Calculated properties

r²SCAN run on low-density non-crystalline InGaZnO4 (mass density 5.53 g/cm³), O atom (bonded to 2 In and 1 Zn; 3.60 Å from the defect) at an O vacancy holding two H (charge 0; as two H on metals; the missing O was bonded to 2 In and 1 Zn; nearest metals In at 2.0 Å, Zn at 2.1 Å, In at 2.1 Å, Zn at 3.6 Å and Zn at 3.6 Å) (remark: not checked against measurements; a learned potential made the glass; with the core hole its sign may differ) finished: initial-state contribution to the O 1s binding energy shift from the average over O atoms in the defect-free film = -0.51 eV, O 1s binding energy shift in the initial-state approximation, relative to the same atom without the defect = 0.12 eV
harmonic transition-state theory on RPBE//rev-vdW-DF2 run on H-transfer step from adsorbed CH2C(CH2)CHO to the Ru(0001) surface, CH2C(CH2)CHO* → CH2C(CH2)CO* + H* finished: log10 of the rate constant of the forward reaction in s⁻¹ at 200 °C = 11.1, log10 of the rate constant of the forward reaction in s⁻¹ at 300 °C = 11.5, log10 of the rate constant of the forward reaction in s⁻¹ at 400 °C = 11.8, 300 °C reverse rate constant per site at unit coverages, log10(k/s⁻¹) = 8.5
PBEsol run on (OH + H)/Si(100)-(2×1) with one pair on every dimer and all pairs oriented alike along the row, band of the bend of OH bonded to Si (3 modes per cell) at the reacting site before the step O-H* + HfCl4 → O-HfCl3* + HCl, 1.2 nm² supercell finished: intensity-weighted mean harmonic frequency = 874 cm⁻¹
rev-vdW-DF2 run on α-cristobalite SiO2(101) slab bearing 4.9 single silanols (≡Si-OH) per square nanometer of surface, band of the O-H stretch of OH bonded to Si (one mode per cell) at the reacting site after the step O-HfCl3* + NH3 → O-HfCl2(NH2)* + HCl (earlier: HfCl4 binds at O-H and loses Cl as HCl), 1.6 nm² supercell (remark: not checked against measurements; the product may have lower forms) finished: out-of-plane IR intensity per cell = 3.7 km/mol
rev-vdW-DF2 run on CN on W(110), 1.14 nm² surface supercell finished: integral formation energy per adsorbate at 0.9 nm⁻² coverage, vs. CH4(g), NH3(g) and H2(g) = 0.27 eV, integral formation energy per adsorbate at 1.8 nm⁻² coverage, vs. CH4(g), NH3(g) and H2(g) = 0.21 eV, integral formation energy per adsorbate at 2.6 nm⁻² coverage, vs. CH4(g), NH3(g) and H2(g) = 0.25 eV, integral formation energy per adsorbate at 3.5 nm⁻² coverage, vs. CH4(g), NH3(g) and H2(g) = 0.27 eV, integral formation energy per adsorbate at 4.4 nm⁻² coverage, vs. CH4(g), NH3(g) and H2(g) = 0.41 eV, integral formation energy per adsorbate at 5.3 nm⁻² coverage, vs. CH4(g), NH3(g) and H2(g) = 0.50 eV
PBEsol on r2SCAN+rVV10 geometries run on a free-standing (100) film of 8 cation layers cut from tetragonal (P42/nmc) HfO2, indexed on a 3.6 × 3.6 × 5.2 Å cell, with 1 HCl taken up on each face per 37 Å² cell (remark: not checked against measurements; sensitive to the arrangement of H) finished: vacuum-level difference ΔE_vac between the two sides (absolute value) = 0.00 eV
RPBE-D3(0) on r2SCAN+rVV10 geometries run on one N2 molecule on free-standing monolayer 1H-MoS2 with one Mo vacancy (remark: r2SCAN+rVV10 missed its lab check on the few such cases measured) finished: E_ad at the equilibrium physisorption distance (negative means bound) = -0.105 eV
r2SCAN + Landauer transport run on the (40-41) twin boundary in WC-type MoP (remark: this method missed its lab check on pure metals' clean boundaries; may not be converged) finished: RA product = 3.51 fΩ m², average reflection probability R = 68.1 %, Landauer conductance per unit cross-sectional area = 0.1940 ×10¹⁵ S/m²
r2SCAN+rVV10 run on Ti-alloyed polar Pca2₁ HfO2 with Ti on 6.25% of cation sites, (001) film with ε_xx = ε_yy = +2% in the film plane, one quasirandom Hf30Ti2O64 supercell, monodomain, index 1 for the long axis, index 3 for the polarization direction relative to fluorite (remark: not checked against measurements) finished: elastic stiffness constant C11 = 213 GPa, elastic stiffness constant C22 = 372 GPa, elastic stiffness constant C33 = 366 GPa, elastic stiffness constant C23 = 106 GPa, elastic stiffness constant C13 = 54 GPa, elastic stiffness constant C12 = 56 GPa
r2SCAN+rVV10 run on Si-doped Pbcn HfO2 (3.12 cat.% Si), cell and ions relaxed to zero stress, single Hf31SiO64 SQS cell finished: average Bader charge per Si atom = 3.30 e, average Bader charge per Hf atom = 2.74 e, average Bader charge per O atom = -1.38 e
ωB97M-V/SMD//B3LYP-D4 run on aq. reaction producing CH3COOH + SiH2(OH)(OSnH3) from CH3C(O)OOH + SiH2(OH)(SnH3), 1 M undissociated species in pure water, implicit solvent only (remark: checked against only a few measurements) finished: change in Gibbs energy on reaction at 25 °C = -461.5 kJ/mol, electronic reaction energy ΔE = -468.3 kJ/mol
rev-vdW-DF2 run on MoO2I2 on Mo(321) (remark: this method missed its lab check on binding energies) finished: harmonic Gibbs free energy of adsorption at 10 Pa and 200 °C = -5.63 eV, harmonic Gibbs free energy of adsorption at 10 Pa and 300 °C = -5.34 eV, harmonic Gibbs free energy of adsorption at 10 Pa and 400 °C = -5.05 eV